Simulation summary

formula, case, functional, remark, reaction enthalpy at 298 K [eV]
reaction Ru(acac)3(g) + 1/2 H2(g) → Ru(s) + Hacac(g) + 2 CH2CO(g) + 5/2 C2H4(g) + CO2(g), "Hacac: acetylacetone (enol), acac: acetylacetonate", ωB97M(2) with measured sublimation enthalpies, the same calculation in ωB97M-V missed its lab check, 3.49
reaction 2 Ni(EtCp)2(g) + 9/2 [AlH(CH3)2]2(g) → Ni2Al3(s) + 6 Al(CH3)3(g) + 4 cyclo[C(CHCH3)CHCHCHCH](g) + 13/2 H2(g), -, ωB97M(2) with measured sublimation enthalpies and rev-vdW-DF2's formation energy of the solid, the same calculation in ωB97M-V missed its lab check, 4.76
the reaction TaH3Cp2(g) + Si2Cl6(g) + 19/6 H2(g) → TaSi2(s) + 10/3 CH3CCH(g) + 6 HCl(g), -, ωB97M(2) with measured sublimation enthalpies and rev-vdW-DF2's formation energy of the solid, the same calculation in ωB97M-V missed its lab check, 8.18
the reaction MoO2Cl2(g) + 5/3 BH3(g) → Mo(s) + 2/3 BCl3(g) + BH2OH(g) + H2O(g), -, CCSD(T) with measured sublimation enthalpies, -, -3.57
reaction Co(CH2CHCH2)(CO)3(g) + 1/6 (CH3)2NNH2(g) → Co(s) + 3/2 CH2CCH2(g) + 3/2 CO2(g) + 1/3 HCN(g), -, ωB97M(2) with measured sublimation enthalpies, the same calculation in ωB97M-V missed its lab check, 3.77
reaction 5 Al(CH3CH(CH2)CH3)3(g) + NiCp2(g) → NiAl3(s) + 2 Al(CH3CH(CH2)CH3)2Cp(g) + 11 CH3C(CH2)CH3(g) + 11/2 H2(g), -, ωB97M-V with measured sublimation enthalpies and rev-vdW-DF2's formation energy of the solid, this method missed its lab check, 4.46
reaction Ni(CH2CHCH2)Cp(g) + 4 N2H4(g) → Ni(s) + 8 HCN(g) + 9 H2(g), -, CCSD(T) with measured sublimation enthalpies, -, 4.76
the reaction Ti(CH3)2Cp2(g) + 18 SiH2Cl2(g) → TiSi2(s) + 16 SiCl2(g) + 12 CH4(g) + 4 HCl(g), -, ωB97M(2) with measured sublimation enthalpies and rev-vdW-DF2's formation energy of the solid, the same calculation in ωB97M-V missed its lab check, 15.19
reaction Rh(hfac)(CO)2(g) + 7/8 O2(g) → Rh(s) + 5/4 CF4(g) + 23/4 CO(g) + HF(g), hfac: hexafluoroacetylacetonate, ωB97M-V with measured sublimation enthalpies, this method missed its lab check, -2.26
overall reaction WO₂Cl₂(g) + H₂(g) = W(s) + O₂(g) + 2HCl(g), -, CCSD(T) with measured sublimation enthalpies, -, 5.46
reaction 1/2 [Cu(iPr-amd)]2(g) + 1/2 Al(CH3)3(g) → Cu(s) + 1/2 Al(iPr-amd)(CH3)2(g) + 1/2 HiPr-amd(g) + 1/4 C2H4(g), "HiPr-amd: N,N'-diisopropylacetamidine, iPr-amd: N,N'-diisopropylacetamidinate", ωB97M-V with measured sublimation enthalpies, this method missed its lab check, -1.08
reaction 5 Ti(CH3)Cl3(g) + 18 SiH3N(CH3)2(g) → Ti5Si3(s) + 18 CH3NCH2(g) + 15 SiH3Cl(g) + 11 H2(g) + 5 CH4(g), -, ωB97M-V with measured sublimation enthalpies and rev-vdW-DF2's formation energy of the solid, this method missed its lab check, 17.98